Q: What does DFT-PBEsol give for triclinic Ni(NO₃)₂ (space group #2)?
A: The shear modulus is 13 GPa and the modulus of elasticity in tension is 29 GPa.

Q: What does DFT-r2SCAN give for AlSiCN (space group Pmc21)?
A: The formation energy is -0.94 eV/atom.

Q: What does r2SCAN+U+rVV10 give for the (10-17) surface of MnAlI3 (space group R-3)?
A: The specific surface energy is 0.11 J/m2.

Q: What does DFT-PBEsol give for cubic Ta₂ReZn (space group #225)?
A: The mass density is 16.02 g/cm³ and the density of states at the Fermi level is 1.27 per eV per atom.